Calculated properties

crystal & space group & method & formation energy from the elements [eV per atom] \\
\hline
CaNi3As2 & C2/m & r2SCAN meta-GGA & -0.64 \\
YAg6O8Cl & Fm-3m & r2SCAN meta-GGA & -0.81 \\